Calculated properties

iodine adatom layer on the silicon-terminated NbSi2(10-12) surface, supercell area of 1.53 nm² / rev-vdW-DF2 (remark: the surface itself rearranges) / φ (coverage 6.5 nm⁻²) 4.72 eV / average Bader charge per adsorbate at a coverage of 6.5 nm⁻² -0.38 e / φ (coverage 7.8 nm⁻²) 4.92 eV / average Bader charge per adsorbate at a coverage of 7.8 nm⁻² -0.35 e
a-InGaO (In:Ga = 3:1), O atom (bonded to 1 In and 2 Ga; 2.99 Å from the defect) at an O vacancy (charge 0; the missing O was bonded to 4 In; nearest metals In at 1.8 Å, In at 2.2 Å, In at 2.3 Å, In at 2.4 Å and Ga at 3.6 Å) / HSE06 on r2SCAN geometries (remark: such values missed their lab check; a learned potential made the glass) / electric quadrupole coupling constant C_Q of the O-17 nucleus 6.26 MHz